formula & space group & case & functional & average nearest-neighbor distance [Å] & Se-site bond length averaged over the 8 nearest neighbours [Å] \\
\hline
cubic RbKZnSe & F-43m & using the RbKZnTe cell parameters & PBEsol & 3.596 & 3.596 \\